Simulation summary

Formula & Space group & Case & Method & Remark & Result & lab value \\
\hline
Al$_{3}$In$_{5}$O$_{12}$ & Imm2 & - & HSEsol & - & computed E$_{gap}$ 2.62 eV & - \\
CdBiSb & P1 & neutral Bi-on-Cd antisite (site 2 of 2), 36-atom cell & HSE06 & - & D(E) averaged from about 0.4 eV below to about 0.4 eV above E$_{F}$ 0.357 states/eV per atom & - \\
Ti$_{3}$Cr$_{2}$C$_{2}$N$_{3}$ & R-3m & neutral C vacancy, 40-atom host supercell & r2SCAN & - & D(E) averaged from about 0.4 eV below to about 0.4 eV above E$_{F}$ 0.276 states/eV per atom; DOS spin polarization near E$_{F}$ -17.77 %; net spin magnetic moment per cell 18.37 μB; maximum atom-resolved spin moment 2.343 μB & - \\
Mn$_{3}$Sn & P6$_{3}$/mmc & (0001) facet, film thickness 8.5 Å & PBEsol & - & total magnetic moment per atom 1.60 μB per atom & - \\
Ti5P3 & P63/mcm & - & HSE06 & - & D(E) averaged from about 0.4 eV below to about 0.4 eV above E$_{F}$ 0.617 states/eV per atom & - \\
Nb$_{5}$WC$_{3}$N$_{3}$ & P3m1 & O-for-N substitution (site 2 of 3), substitution level 1/12 & r2SCAN & - & lattice parameter along the a axis 2.978 angstrom; cell parameter along the c axis 17.24 angstrom; average nearest-neighbor distance at the 6-coordinate dopant site 2.264 angstrom; relative change in volume per atom 0.193 % & - \\
tetragonal Mn2YSi2 & I4/mmm & - & HSE06 & - & D(E) averaged from about 0.4 eV below to about 0.4 eV above E$_{F}$ 0.364 states/eV per atom; DOS spin polarization near E$_{F}$ -8.00 %; maximum atom-resolved spin moment 3.458 μB & ordered moment 2.4 μB (for Mn) \\
MgAgAs-type ErAuSn & - & neutral Li interstitial defect, 24-atom host supercell & HSE06 & doubtful & D(E) averaged from about 0.4 eV below to about 0.4 eV above E$_{F}$ 0.151 states/eV per atom & - \\
NiCuF$_{6}$ & R-3 & (11-20) facet, film thickness 4.9 Å & HSEsol & doubtful: this k-mesh is coarse for a metal & electron affinity χ 8.35 eV & - \\
pyroxene-type BiGaO$_{3}$ & - & (001) facet, film thickness 9.9 Å & r2SCAN+SOC & - & ionization potential 4.86 eV & - \\
Ba$_{2}$PtInO$_{6}$ & Fm-3m & - & SCAN+rVV10 & - & D(E) averaged from about 0.4 eV below to about 0.4 eV above E$_{F}$ 0.572 states/eV per atom & - \\
AgZn$_{2}$AlSe$_{4}$ & I-42m & (100) facet, film thickness 5.8 Å & HSE06 & - & ionization potential 6.27 eV & - \\
InSbSe$_{2}$ & R-3m & (10-10) facet, film thickness 9.6 Å & LDA & - & ionization potential 4.55 eV & - \\
CaPdBi & - & (110) slab, about 7 Å thick, with strontium in place of the outermost calcium & HSE06 & - & work function 3.20 eV & - \\
BaHfAs$_{2}$ & R-3m & (11-20) facet, film thickness 4.0 Å & r2SCAN+SOC & doubtful: it includes the strain energy of another functional's geometry & γ$_{surf}$ 0.57 J m⁻² & - \\
Ta$_{4}$IrCo & P4/mcc & (101) facet, film thickness 3.9 Å & HSE06 & - & D(E) averaged from about 0.2 eV below to about 0.2 eV above E$_{F}$ 0.862 states/eV per atom & - \\
LaYAl2 & P4/mmm & Pb substituting for Al, 1 in 16 & PET-OMat-S (machine-learned potential) & - & substitution energy E$_{sub}$ 0.01 eV & - \\
SrAg$_{2}$GeSi & I4mm & - & optB88-vdW & - & D(E) averaged from about 0.4 eV below to about 0.4 eV above E$_{F}$ 0.310 states/eV per atom & - \\
MgZn$_{6}$Ga$_{2}$ & Immm & (010) facet, film thickness 7.4 Å & r2SCAN & - & work function 4.33 eV & - \\
NiHfP$_{2}$ & P4/nmm & neutral P interstitial, 32-atom supercell, referenced to the pure elements & PBEsol & - & formation enthalpy 4.18 eV & - \\
TiMo5Al2 & P-4m2 & - & WC & - & D(E) averaged from about 0.4 eV below to about 0.4 eV above E$_{F}$ 0.669 states/eV per atom & - \\
Rb$_{2}$PtTe$_{2}$ & C2/m & Li-for-Pt substitution, substitution level 1/7 & PET-OMat-S (machine-learned potential) & - & substitution energy E$_{sub}$ -0.37 eV & - \\
HfRuPtSi$_{2}$ & I-4m2 & (100) facet, film thickness 3.9 Å & r2SCAN+rVV10+SOC & - & work function 4.68 eV & - \\
modified spinel Mg$_{2}$SiO$_{4}$ & - & - & CAM-B3LYP & - & computed largest E$_{g}$ near the Fermi energy 10.06 eV; computed E$_{gap}$ (HOMO-LUMO) 10.06 eV & Mg2SiO4 (forsterite, Pnma): band gap 8.7 eV (300 K, normal-incidence specular reflectance) \\